According to HSE06 on r2SCAN geometries, a Zn atom (bonded to 4 O; 2.03 Å from the defect) at an O vacancy (charge +2; the missing O was bonded to 5 Zn; nearest metals Zn at 2.0 Å, Zn at 2.1 Å, Zn at 2.1 Å, Zn at 2.5 Å and Zn at 2.5 Å) in amorphous In-Zn oxide (In:Zn = 1:2) (remark: such values missed their lab check; a learned potential made the glass; includes a lasting rearrangement of the glass) has a ⁶⁷Zn NQCC (C_Q) of -21.2 MHz. According to PBEsol ΔSCF on HSE06 geometries, a Hf atom (bonded to 5 O at 1.94 to 2.29 Å and 1 N at 2.19 Å; 1.7 Å into the amorphous HfO2 from the SiO2/HfO2 interface nearest the channel's upper face) in a stack of film of HfO2 on nitrided-SiO2/Si(001) (remark: atoms' shifts narrowly missed their lab check; one small model of the interface; a final state kept from drawing electrons into an empty level; the frozen core made Hf's shifts 21% too large in test molecules) has a ΔBE(Hf 4f) vs. the amorphous HfO2 interior mean of -0.07 eV, a ΔE_B(Hf 4f, initial state) relative to the amorphous HfO2 interior mean of -0.14 eV and a screening contribution to the Hf 4f binding energy shift relative to the average in the amorphous HfO2 interior of 0.07 eV. At the r2SCAN on r2SCAN+rVV10 geometries level, a Pca2_1 Hf0.5Zr0.5O2 (001) slab in vacuum (6 cation layers) (alternating hafnium and zirconium planes, polar c axis, 3 H2O taken up for every 26 Å² of each face, faces designated by the polarization as cut) (remark: not checked against measurements; the film left that phase as it relaxed, and what it became depends on the search; some molecules are loosely bound and turn easily; sensitive to the arrangement of H) shows a vacuum level of the positively polarized surface relative to the negatively polarized surface of 0.86 eV. According to ωB97M-V/SMD//B3LYP-D4, the aqueous cleavage of the Zr-O bond of Zr(OH)F2-OZr(OH)3 (a cluster model of ZrO2) by HF (3 further explicit waters, etchant at 1 mol/L, a path on which the metal first binds the new group) (remark: this method missed its lab check; includes the metal's uptake of water; the metal may hold too few waters; forms with a further bridge, which can be much lower, were left out) has a reactant complex (RC) electronic energy relative to infinitely separated reactants of -153.5 kJ mol⁻¹, a ΔE_elec of TS1 (Zr–F formation, H transfer) vs. separated reactants of -122.9 kJ mol⁻¹, an electronic energy of the first intermediate (bond intact, new non-water ligand on the metal) relative to the separated reactants of -209.6 kJ mol⁻¹, an electronic energy of the second saddle point (H transfer) relative to the separated-reactant asymptote of -148.1 kJ mol⁻¹, an electronic energy, with respect to the isolated reactants, of the second intermediate with the bond unbroken and a new group other than H2O bound to the metal centre of -206.2 kJ mol⁻¹ and an electronic energy of the zirconium–oxygen bond cleavage transition state (TS3) referenced to the infinitely separated reactants of -151.0 kJ mol⁻¹.